Calculated properties

hybrid DFT (HSE06) run on 4H-CSi, complex formed by a H interstitial defect and a Mg substitutional on Si, ground-state configuration in each charge state (remark: not checked against measurements) finished: CTL (0/-1) referenced to the valence band edge, cell volume changed hydrostatically by -1.5% = 0.722 eV, CTL (0/-1) referenced to the valence band edge, cell volume changed hydrostatically by +1.5% = 0.712 eV, defect level E(0/-1) − E_v, (001) biaxial strain of -2% = 0.709 eV, defect level E(0/-1) − E_v, (001) biaxial strain of +2% = 0.579 eV, ε(0/-1) − E_VBM for the lowest-energy orientation under [100] uniaxial stress at -1% strain = 0.687 eV, ε(0/-1) − E_VBM for the lowest-energy orientation under [100] uniaxial stress at +1% strain = 0.692 eV
hybrid DFT (HSE06) run on hafnon (HfO4Si), complex formed by an Y substitutional on Hf and a B substitutional on Si, ground-state configuration in each charge state (remark: the supercell may bias an open shell's anisotropy; not checked against measurements) finished: CTL (0/-1) referenced to the valence band edge, cell volume changed hydrostatically by -1.5% = 1.492 eV, defect level E(0/-1) − E_v, (001) biaxial strain of -2% = 1.508 eV, ε(0/-1) − E_VBM for the lowest-energy orientation under [100] uniaxial stress at -1% strain = 1.563 eV
hybrid DFT (HSE06) run on monoclinic HfO2 in P21/c, Sc on Hf's site next to a vacancy of O, in its lowest form at each charge (remark: the supercell may bias an open shell's anisotropy; its two charges lie on unlike sites or axes; not checked against measurements) finished: CTL (+1/0) referenced to the valence band edge, cell volume changed hydrostatically by -1.5% = 4.037 eV, CTL (+1/0) referenced to the valence band edge, cell volume changed hydrostatically by +1.5% = 4.068 eV, defect level E(+1/0) − E_v, (001) biaxial strain of -2% = 4.094 eV, defect level E(+1/0) − E_v, (001) biaxial strain of +2% = 4.061 eV, ε(+1/0) − E_VBM under [100] uniaxial stress at -1% strain = 4.066 eV, ε(+1/0) − E_VBM under [100] uniaxial stress at +1% strain = 4.026 eV
hybrid DFT (HSE06) run on α-Al2O3 in R-3c, complex formed by a Ca substitutional on Al and a C substitutional on Al, ground-state configuration in each charge state (remark: the supercell may bias an open shell's anisotropy; not checked against measurements) finished: CTL (0/-1) referenced to the valence band edge, cell volume changed hydrostatically by -1.5% = 5.292 eV, CTL (0/-1) referenced to the valence band edge, cell volume changed hydrostatically by +1.5% = 5.230 eV, defect level E(0/-1) − E_v, (001) biaxial strain of +2% = 4.784 eV, ε(0/-1) − E_VBM for the lowest-energy orientation under [100] uniaxial stress at -1% strain = 5.301 eV, ε(0/-1) − E_VBM for the lowest-energy orientation under [100] uniaxial stress at +1% strain = 5.129 eV
hybrid DFT (HSE06) run on zinc-blende SZn, complex formed by a Cl substitutional on S and an Ag substitutional on Zn, ground-state configuration in each charge state (remark: not checked against measurements) finished: CTL (+1/0) referenced to the valence band edge, cell volume changed hydrostatically by -1.5% = 0.180 eV, CTL (+1/0) referenced to the valence band edge, cell volume changed hydrostatically by +1.5% = 0.199 eV, E_v-referenced +1/0 charge-state transition energy at -2% biaxial strain in the (001) plane, most favourable orientation = 0.170 eV, E_v-referenced +1/0 charge-state transition energy at +2% biaxial strain in the (001) plane, most favourable orientation = 0.170 eV, ε(+1/0) − E_VBM for the lowest-energy orientation under [110] uniaxial stress at -1% strain = 0.168 eV, ε(+1/0) − E_VBM for the lowest-energy orientation under [110] uniaxial stress at +1% strain = 0.195 eV
hybrid DFT (HSE06) run on rhombohedral AlLaO3 in R-3c, complex formed by an Al vacancy and a Mg substitutional on Al, ground-state configuration in each charge state (remark: rough, as the host's stress is far from linear; the pair may not be bound; not checked against measurements) finished: CTL (-2/-4) referenced to the valence band edge, cell volume changed hydrostatically by -1.5% = 1.574 eV, CTL (-2/-4) referenced to the valence band edge, cell volume changed hydrostatically by +1.5% = 1.487 eV, defect level E(-2/-4) − E_v, (001) biaxial strain of +2% = 1.450 eV, ε(-2/-4) − E_VBM for the lowest-energy orientation under [100] uniaxial stress at -1% strain = 1.447 eV, ε(-2/-4) − E_VBM for the lowest-energy orientation under [100] uniaxial stress at +1% strain = 1.490 eV
hybrid DFT (HSE06) run on diamond cubic Si in Fd-3m, N on Si's site next to S on Si's site, in its lowest form at each charge finished: CTL (+1/0) referenced to the valence band edge, cell volume changed hydrostatically by -1.5% = 1.046 eV, CTL (+1/0) referenced to the valence band edge, cell volume changed hydrostatically by +1.5% = 1.077 eV, ε(+1/0) − E_VBM for the lowest-energy orientation under [110] uniaxial stress at -1% strain = 0.989 eV, ε(+1/0) − E_VBM for the lowest-energy orientation under [110] uniaxial stress at +1% strain = 1.047 eV
hybrid DFT (HSE06) run on C in Fd-3m, complex formed by substitutional Be and substitutional B, ground-state configuration in each charge state (remark: the pair may not be bound) finished: CTL (-1/-2) referenced to the valence band edge, cell volume changed hydrostatically by -1.5% = 3.473 eV, CTL (-1/-2) referenced to the valence band edge, cell volume changed hydrostatically by +1.5% = 3.468 eV, E_v-referenced -1/-2 charge-state transition energy at -2% biaxial strain in the (001) plane, most favourable orientation = 3.368 eV, E_v-referenced -1/-2 charge-state transition energy at +2% biaxial strain in the (001) plane, most favourable orientation = 3.236 eV, ε(-1/-2) − E_VBM for the lowest-energy orientation under [110] uniaxial stress at -1% strain = 3.455 eV, ε(-1/-2) − E_VBM for the lowest-energy orientation under [110] uniaxial stress at +1% strain = 3.430 eV
hybrid DFT (HSE06) run on monoclinic O2Zr, complex formed by a Sr substitutional on Zr and a Nb substitutional on Zr, ground-state configuration in each charge state (remark: the supercell may bias an open shell's anisotropy; its two charges lie on unlike sites or axes; not checked against measurements) finished: CTL (-1/-2) referenced to the valence band edge, cell volume changed hydrostatically by -1.5% = 4.287 eV, CTL (-1/-2) referenced to the valence band edge, cell volume changed hydrostatically by +1.5% = 4.238 eV, defect level E(-1/-2) − E_v, (001) biaxial strain of +2% = 4.078 eV, ε(-1/-2) − E_VBM under [100] uniaxial stress at -1% strain = 4.303 eV, ε(-1/-2) − E_VBM under [100] uniaxial stress at +1% strain = 4.202 eV
hybrid DFT (HSE06) run on wurtzite ZnO in P63mc, Cu on Zn's site next to N on O's site, in its lowest form at each charge (remark: not checked against measurements) finished: CTL (0/-1) referenced to the valence band edge, cell volume changed hydrostatically by -1.5% = 1.529 eV, CTL (0/-1) referenced to the valence band edge, cell volume changed hydrostatically by +1.5% = 1.523 eV, defect level E(0/-1) − E_v, (001) biaxial strain of -2% = 1.551 eV, defect level E(0/-1) − E_v, (001) biaxial strain of +2% = 1.512 eV, ε(0/-1) − E_VBM for the lowest-energy orientation under [100] uniaxial stress at -1% strain = 1.536 eV, ε(0/-1) − E_VBM for the lowest-energy orientation under [100] uniaxial stress at +1% strain = 1.530 eV
hybrid DFT (HSE06) run on zinc-blende SeZn in F-43m, Fe substitutional on Zn, ground-state configuration in each charge state (remark: a doubtful electronic state; not checked against measurements) finished: CTL (+1/0) referenced to the valence band edge, cell volume changed hydrostatically by -1.5% = 0.298 eV, CTL (+1/0) referenced to the valence band edge, cell volume changed hydrostatically by +1.5% = 0.319 eV, defect level E(+1/0) − E_v, (001) biaxial strain of -2% = 0.225 eV, ε(+1/0) − E_VBM under [110] uniaxial stress at -1% strain = 0.258 eV, ε(+1/0) − E_VBM under [110] uniaxial stress at +1% strain = 0.290 eV
hybrid DFT (HSE06) run on β-N4Si3, complex formed by a Mg substitutional on Si and a C substitutional on Si, ground-state configuration in each charge state (remark: the supercell may bias an open shell's anisotropy; not checked against measurements) finished: CTL (0/-1) referenced to the valence band edge, cell volume changed hydrostatically by -1.5% = 2.114 eV, CTL (0/-1) referenced to the valence band edge, cell volume changed hydrostatically by +1.5% = 1.980 eV, defect level E(0/-1) − E_v, (001) biaxial strain of -2% = 2.074 eV, defect level E(0/-1) − E_v, (001) biaxial strain of +2% = 2.065 eV, ε(0/-1) − E_VBM for the lowest-energy orientation under [100] uniaxial stress at -1% strain = 2.061 eV, ε(0/-1) − E_VBM for the lowest-energy orientation under [100] uniaxial stress at +1% strain = 2.063 eV
hybrid DFT (HSE06) run on zinc-blende GaP in F-43m, Nb on Ga's site, in its lowest form at each charge (remark: the spin is unsure; not checked against measurements) finished: CTL (0/-1) referenced to the valence band edge, cell volume changed hydrostatically by -1.5% = 2.134 eV, CTL (0/-1) referenced to the valence band edge, cell volume changed hydrostatically by +1.5% = 2.154 eV, E_v-referenced 0/-1 charge-state transition energy at -2% biaxial strain in the (001) plane, most favourable orientation = 1.986 eV, ε(0/-1) − E_VBM for the lowest-energy orientation under [110] uniaxial stress at -1% strain = 2.066 eV, ε(0/-1) − E_VBM for the lowest-energy orientation under [110] uniaxial stress at +1% strain = 2.102 eV
hybrid DFT (HSE06) run on BN in F-43m, C on B's site next to S on N's site, in its lowest form at each charge (remark: the pair may not be bound; not checked against measurements) finished: CTL (+2/+1) referenced to the valence band edge, cell volume changed hydrostatically by -1.5% = 4.088 eV, CTL (+2/+1) referenced to the valence band edge, cell volume changed hydrostatically by +1.5% = 4.017 eV, E_v-referenced +2/+1 charge-state transition energy at -2% biaxial strain in the (001) plane, most favourable orientation = 4.002 eV, E_v-referenced +2/+1 charge-state transition energy at +2% biaxial strain in the (001) plane, most favourable orientation = 3.779 eV, ε(+2/+1) − E_VBM for the lowest-energy orientation under [110] uniaxial stress at -1% strain = 3.977 eV, ε(+2/+1) − E_VBM for the lowest-energy orientation under [110] uniaxial stress at +1% strain = 3.940 eV